First-principles data

formula	space group	case	theory	result
AcLaTl2Se4	P2/m	-	DFT-PBEsol	ΔEf -1.38 eV per atom
Ta4MoS3Se7	Cm	P substituting for S (site 3 of 3), 1 in 9	DFT-r2SCAN	density of states N(E) averaged over approximately EF ± 0.4 eV 0.516 states/eV per atom
CoMoTi2	Fm-3m, cubic	Hf(Ti) center, 1-in-16 replacement	DFT-HSE06	ΔE_sub 0.36 eV
Mg2Ir3Zn3	Amm2	(010) surface, 5.9 Å film	DFT-r2SCAN	work function φ 4.70 eV